Calculated properties

Formula & Functional & Remark & Result \\
\hline
P6$_3$/mmc V$_2$GaC(0001) on top of Pm$\bar{3}$m FeNi$_3$(111) & r2SCAN+rVV10 & - & work of separation 5.14 J/m²; shortest distance across 2.31 Å; contact potential -0.24 eV \\
Im-3m Cr(111) on R-3c Al2O3(0001) & r2SCAN+rVV10 & this method failed a lab check: work of separation & work of separation 1.89 J/m² \\
Pa$\bar{3}$ ZnSe$_2$(110) on top of R$\bar{3}$m RbHoO$_2$(0001) & r2SCAN+rVV10 & - & work of separation 0.45 J/m²; shortest distance across 3.31 Å; interface dipole 3.66 eV \\
P6$_3$/mmc Lu(10$\bar{1}$1) on top of Fm$\bar{3}$m ZrC(100) & r2SCAN+rVV10 & - & work of separation 2.91 J/m²; shortest distance across 2.35 Å; contact potential -0.75 eV \\
I4/mcm CuAl$_2$(211) on top of I4/mcm Ta$_5$Si$_3$(101) & r2SCAN+rVV10 & - & work of separation 3.34 J/m²; shortest distance across 2.31 Å; contact potential 0.02 eV \\
P2$_1$/m ZrSe$_3$(001) on top of P6$_3$mc ZnO(11$\bar{2}$0) & r2SCAN+rVV10 & - & work of separation 0.42 J/m²; shortest distance across 2.77 Å; interface dipole -0.79 eV \\
P4/nmm SrTiN2(001) on Fm-3m CaSe(100) & r2SCAN+rVV10 & - & work of separation 0.43 J/m²; shortest distance across 2.71 Å; interface dipole -0.83 eV \\
P4/nmm Ta$_2$Se(001) on top of Pmn2$_1$ AgCd$_2$GaS$_4$(100) & r2SCAN+rVV10 & this method failed a lab check: work of separation & work of separation 0.33 J/m² \\